Simulation summary

## diamond cubic elemental silicon, Mn-B pair (Mn_i–B_Si)
HSE06 results
remark: at or just beyond a band edge in HSE06
acceptor ionization energy (1-/0): 1.24 eV
trap depth Ec − Et (1-/0): -0.10 eV

## barium magnesium phosphide (BaMg2P2) (P-3m1, No. 164), S substitutional on P (S_P)
HSE06 results
trap level Et − Ev (0/1+): 1.76 eV
donor ionization energy (0/1+): 0.03 eV

## scandium gallium oxide (Sc3GaO6) (R-3, No. 148), Zr substitutional on Sc (Zr_Sc)
r²SCAN with HSE06 band edges results
remark: further charges may be stable
trap level Et − Ev (0/1+): 5.43 eV
donor ionization energy (0/1+): 0.83 eV

## corundum-type gallium sesquioxide, F substitutional on O (F_O)
DD-RSH-CAM results
remark: further charges may be stable
trap level Et − Ev (0/1+): 5.86 eV
donor ionization energy (0/1+): 0.02 eV

## copper magnesium oxide (Cu2MgO4) (I4_1/a, No. 88), Al substitutional on Mg (Al_Mg)
HSE06 results
trap level Et − Ev (0/1+): 2.00 eV
donor ionization energy (0/1+): 0.12 eV

## B5O12Tm3 (Pmna, No. 53), Tm self-interstitial (Tm_i)
HSE06 results
remark: 4f levels left out
acceptor ionization energy (1-/0): 6.58 eV
trap depth Ec − Et (1-/0): 0.59 eV

## Ag2S4SiSr (I222, No. 23), interstitial H atom (H_i)
HSE06 results
trap level Et − Ev (1-/1+): 0.48 eV
trap depth Ec − Et (1-/1+): 1.23 eV

## Ag2GeS3 (Cmc2_1, No. 36), Ag self-interstitial (Ag_i)
DD-RSH-CAM results
trap level Et − Ev (1-/1+): 1.89 eV
trap depth Ec − Et (1-/1+): 0.17 eV